compound, symmetry, system, theory, remark, result
rutile germania, -, "(100) surface plane, 8.8 Å thick", DFT (LDA), -, average nearest-neighbor distance ⟨dNN⟩ 1.847 Å; distance between the top and bottom atomic planes of the slab 8.528 Å; minimum nearest-neighbour distance 1.817 Å
CdSn5O6, Pmm2, "sheet, 2 layers", r²SCAN+D3(BJ), -, average nearest-neighbor distance ⟨dNN⟩ 2.160 Å; out-of-plane distance between the outermost atoms 7.072 Å; mean spacing of neighbouring layers 4.782 Å
ZnAu₃, Pm3̄m, "(111) surface plane, 4.6 Å thick", DFT-PBEsol, -, average nearest-neighbor distance ⟨dNN⟩ 2.793 Å; distance between the top and bottom atomic planes of the slab 2.454 Å; minimum nearest-neighbour distance 2.793 Å
BaMn2Sb2, I4/mmm, "(101) surface, 8.4 Å film", DFT-PBEsol, not the ground state, average nearest-neighbor distance ⟨dNN⟩ 2.668 Å; distance between the top and bottom atomic planes of the slab 5.935 Å; minimum nearest-neighbour distance 2.407 Å
rutile stannic oxide, P4₂/mnm, "(001) surface plane, 6.5 Å thick", DFT-PBE, -, average nearest-neighbor distance ⟨dNN⟩ 2.004 Å; distance between the top and bottom atomic planes of the slab 5.175 Å; minimum nearest-neighbour distance 1.986 Å
aragonite-type lead carbonate, -, "(001) surface plane, 17.1 Å thick", DFT-PBE, -, average nearest-neighbor distance ⟨dNN⟩ 1.553 Å; distance between the top and bottom atomic planes of the slab 15.87 Å; minimum nearest-neighbour distance 1.270 Å
NbAs2, C2/m, "(100) surface, 8.2 Å film", DFT-PBE, -, average nearest-neighbor distance ⟨dNN⟩ 2.639 Å; distance between the top and bottom atomic planes of the slab 6.478 Å; minimum nearest-neighbour distance 2.583 Å
CuO, P42/mmc, "(101) surface, 5.1 Å film", DFT-PBEsol, -, average nearest-neighbor distance ⟨dNN⟩ 1.837 Å; distance between the top and bottom atomic planes of the slab 3.486 Å; minimum nearest-neighbour distance 1.812 Å
HfZrS6, -, sheet, DFT-PBEsol, -, average nearest-neighbor distance ⟨dNN⟩ 2.331 Å; out-of-plane distance between the outermost atoms 5.849 Å; cell parameter a 6.199 Å; b 6.201 Å; avg. distance from Zr to its 8 NNs 2.619 Å; avg. distance from Hf to its 8 NNs 2.599 Å
L10 NiFe, -, "(110) surface plane, 8.7 Å thick", DFT-PBEsol, -, average nearest-neighbor distance ⟨dNN⟩ 2.439 Å; distance between the top and bottom atomic planes of the slab 6.965 Å; minimum nearest-neighbour distance 2.422 Å
Al₂AgNiRu, I4mm, "(110) surface plane, 6.3 Å thick", DFT-PBEsol, -, average nearest-neighbor distance ⟨dNN⟩ 2.488 Å; distance between the top and bottom atomic planes of the slab 4.342 Å; minimum nearest-neighbour distance 2.318 Å
CaSrSbI, P4/mmm, "(110) surface plane, 13.2 Å thick", DFT-PBEsol, -, average nearest-neighbor distance ⟨dNN⟩ 3.165 Å; distance between the top and bottom atomic planes of the slab 10.21 Å; minimum nearest-neighbour distance 3.164 Å
indium (In), Im3̄m, "(111) surface plane, 8.8 Å thick", DFT-PBE, -, average nearest-neighbor distance ⟨dNN⟩ 3.237 Å; distance between the top and bottom atomic planes of the slab 7.323 Å; minimum nearest-neighbour distance 3.205 Å
TaSTe, I-4m2, "(001) surface, 5.2 Å film", DFT-PBEsol, -, average nearest-neighbor distance ⟨dNN⟩ 2.511 Å; distance between the top and bottom atomic planes of the slab 3.836 Å; minimum nearest-neighbour distance 2.356 Å
B2 MgSc, Pm-3m, "(110) surface, 7.6 Å film", DFT-PBEsol, -, average nearest-neighbor distance ⟨dNN⟩ 3.032 Å; distance between the top and bottom atomic planes of the slab 5.108 Å; minimum nearest-neighbour distance 2.974 Å
CuNaAs, P6₃/mmc, "(112̄0) surface plane, 6.1 Å thick", DFT-PBE, -, average nearest-neighbor distance ⟨dNN⟩ 2.538 Å; distance between the top and bottom atomic planes of the slab 4.189 Å; minimum nearest-neighbour distance 2.261 Å
orthorhombic platinum silicide, -, "(100) surface plane, 8.4 Å thick", DFT-PBEsol, -, average nearest-neighbor distance ⟨dNN⟩ 2.386 Å; distance between the top and bottom atomic planes of the slab 7.301 Å; minimum nearest-neighbour distance 2.350 Å
BeCoNiGe, F-43m, "(110) surface, 7.7 Å film", DFT-PBEsol, -, average nearest-neighbor distance ⟨dNN⟩ 2.297 Å; distance between the top and bottom atomic planes of the slab 6.284 Å; minimum nearest-neighbour distance 2.221 Å
tetragonal Ba-122, I4/mmm, "(100) surface plane, 7.8 Å thick", DFT-PBEsol, doubtful, average nearest-neighbor distance ⟨dNN⟩ 2.458 Å; distance between the top and bottom atomic planes of the slab 5.553 Å; minimum nearest-neighbour distance 2.222 Å
CdSr, -, "(110)-oriented film, roughly 11 Å in thickness, outermost Sr sites occupied by Ba", DFT-PBEsol, -, average nearest-neighbor distance ⟨dNN⟩ 3.391 Å; out-of-plane distance between the outermost atoms 8.988 Å; distance from a substituent to the closest unsubstituted atom of the slab 3.490 Å
tantalum iridium telluride (TaIrTe₄), Pmn2₁, "two-dimensional structure, 2-layer-thick film", PBE+D3(BJ), -, average nearest-neighbor distance ⟨dNN⟩ 2.702 Å; out-of-plane distance between the outermost atoms 10.54 Å; mean spacing of neighbouring layers 6.519 Å
Mg2Cd2HgTeSe4, C2, "(100) surface, 19.4 Å film", DFT (r2SCAN), -, average nearest-neighbor distance ⟨dNN⟩ 2.567 Å; distance between the top and bottom atomic planes of the slab 19.17 Å
SnZrS₂TeSe, -, two-dimensional structure, DFT-PBEsol, -, average nearest-neighbor distance ⟨dNN⟩ 2.609 Å; out-of-plane distance between the outermost atoms 3.375 Å; cell parameter a 7.456 Å; b 7.525 Å; avg. distance from Se to its 3 NNs 2.718 Å; avg. distance from Te to its 3 NNs 2.949 Å
rocksalt hafnium mononitride, Fm3̄m, "(001) surface plane, 9.0 Å thick", DFT (r2SCAN), -, average nearest-neighbor distance ⟨dNN⟩ 2.186 Å; distance between the top and bottom atomic planes of the slab 6.855 Å; minimum nearest-neighbour distance 2.113 Å